Calculated properties

a mean-field microkinetic model on r²SCAN+rVV10//rev-vdW-DF2 (worse than guessing on published processes) run on TiSi2 by thermal atomic layer deposition, Ti(CH3)Cl3, SiCl4, H2 (ABC sequence), on Si-terminated C49-TiSi2(021) (axes a < c < b), doses: 10 Pa for 2 s then 100 Pa for 10 s then 100 Pa for 10 s, with 5 s purges (remark: this model missed its lab check; the model has no sink for the precursor's carbon, so any that stays limits growth; no growth of TiSi2, with solid C favoured; that may be false, as this functional puts deposition too far uphill) finished: net growth per cycle (GPC) of Si at 100 °C = 0.00 atoms/nm², net growth per cycle (GPC) of Ti at 100 °C = 0.00 atoms/nm², net growth per cycle (GPC) of Si at 200 °C = 0.00 atoms/nm², net growth per cycle (GPC) of Ti at 200 °C = 0.00 atoms/nm²
a mean-field microkinetic model on optB88-vdW//rev-vdW-DF2 (worse than guessing on published processes) run on Ti5Si3-on-Ti5Si3(0001) thermal ALD (Si/Ti-terminated starting surface, Ti(C6H6)2 pulse, then SiCl4 pulse, then H2 pulse), doses: 10 Pa for 2 s then 100 Pa for 10 s then 100 Pa for 10 s, with 5 s purges (remark: this model missed its lab check; growth from the precursor alone may be false; the model has no sink for the precursor's carbon, so any that stays limits growth; some by-products' volatility is assumed; etching, with solid C favoured; that may be false, as this functional puts deposition too far uphill; the amount may depend on the film's assumed reach) finished: net growth per cycle (GPC) of Si at 400 °C = -5.6 atoms/nm², net growth per cycle (GPC) of Ti at 400 °C = -9.4 atoms/nm²